First-principles data

r2SCAN meta-GGA run on BaPa₃N₃Te (space group No. 129) finished: formation energy = -1.55 eV per atom
r²SCANh run on LiMg7Hg7TcSe8S8 (space group Pm) finished: volume = 25.4 Å³ per atom
r2SCAN meta-GGA run on BaTh₂N₃ (space group No. 164), spin polarization neglected finished: density = 9.32 g/cm³, cohesive energy = 6.26 eV/atom, states at Fermi level = 0.256 per eV per atom
r2SCAN meta-GGA run on Sc₂Hf₅Nb₃C₁₀ (space group No. 11) finished: bulk modulus = 248 GPa
r2SCAN meta-GGA run on Ba₃Ru₄O₁₆ (space group No. 81) (remark: the magnetic order is undecided) finished: largest atomic moment = 0.78 μB, magnetisation = 0.18 T, size of the spin polarisation at Fermi level = 100 %, lead of parallel spins over the best other order = 0.0 meV per magnetic atom
r2SCAN meta-GGA run on AlTaO₄ (space group No. 13), (010) slab finished: surface energy = 1.18 J/m²
r²SCAN+rVV10 run on NaYZn₂S₄ (space group No. 164) finished: shear modulus = 30 GPa, Young's modulus = 78 GPa
r2SCAN meta-GGA run on Zr₂CO (space group No. 186), (0001) slab finished: surface energy = 1.75 J/m²
r2SCAN meta-GGA run on ZrNbSi (space group I4/mmm), (001) surface finished: work function = 3.00 eV
HSE06 hybrid DFT run on YAl₃C₃ (space group No. 61) finished: computed least direct gap = 0.64 eV, computed band gap with spin-orbit coupling = 0.64 eV
r²SCAN+rVV10 run on K₃BiS₃ (space group No. 198), neutral vacant S site (Va_S), S-rich conditions finished: formation energy = 2.54 eV
r2SCAN meta-GGA run on CaZr₂₀Nb₆N₂₇ (space group No. 225) finished: formation energy = -1.75 eV per atom